Calculated properties

[DFT (PBEsol)] Pd5Ag4 (I4/mmm): reflectivity R(λ = 589 nm) = 63.27 %, n(589 nm) = 2.111, imaginary part of the refractive index at 589 nm = 3.648, imaginary part of the refractive index at 193 nm = 1.374
[PET-OMAD-S (machine-learned potential)] Ba2SrWO6 (C2/m): mean atomic volume = 15.6 Å³/atom
[OFR2] ordered SnTiS1.5Te2.5 (P3m1): mean density of states in a window of roughly ±0.4 eV centred on E_F = 0.590 states/eV per atom
[DD-r2SCANH] ordered Al0.8Ga0.2Sb (I-4): calculated direct band gap = 1.953 eV [observed: Al0.8Ga0.2Sb (alloy, F-43m): band gap = 1.49 eV (300 K, cast ingot, p-type 8.6e17 to 2.8e18 cm-3, optical)]
[rMS-RPBEl] 1T-NbS2: mean density of states in a window of roughly ±0.2 eV centred on E_F = 0.591 states/eV per atom, ⟨v_F⟩ = 4.558 10⁵ m/s
[r2SCAN meta-GGA] ordered Rb0.5K0.5ClF6 (R-3), (11-20)-plane biaxial strain: +1%: calculated bandgap = 3.55 eV
[SevenNet-0 (machine-learned potential)] Rb2AgCl (Cmcm), keeping the Cs2AgCl lattice: compression modulus = 9 GPa
[DFT (PBEsol)] Co3Ni5Si4 (P3m1) (remark: doubtful): total magnetic moment per atom = 0.01 μB per atom
[r2SCAN meta-GGA] antiperovskite Sc3InN (Pm-3m), +1% uniaxial strain along [001]: mean density of states in a window of roughly ±0.2 eV centred on E_F = 0.485 states/eV per atom, strain energy = 1.038 meV/atom, longitudinal stress in uniaxial tension (+) or compression (−) = 1.965 GPa
[HSEsol] BiTlF6 (R-3): calculated direct band gap = 4.414 eV, orientationally averaged effective hole mass (harmonic average) = 1.213 m0
[r2SCAN meta-GGA] Mn5Fe (Cm) (remark: doubtful: a missing or small moment may come from starting with too little spin, or none): enthalpy of formation = 0.51 eV atom⁻¹
[EAM (force field)] PdPt5 (C2/m), -1.5% [010] uniaxial strain: strain energy = 2.203 meV/atom, longitudinal stress in uniaxial tension (+) or compression (−) = -3.190 GPa
[SevenNet-0 (machine-learned potential)] CaIn2SnO6 (R-3): mean atomic volume = 14.9 Å³/atom
[r2SCAN0] ordered CuGa0.5Al0.5S2 (P1): calculated bandgap = 2.42 eV
[PET-OMat-S (machine-learned potential)] CoPtAs (F-43m): enthalpy of formation = -0.09 eV atom⁻¹
[mBEEF] TaAu2Cu (P4/mmm): mean density of states in a window of roughly ±0.2 eV centred on E_F = 0.466 states/eV per atom, ⟨v_F⟩ = 6.888 10⁵ m/s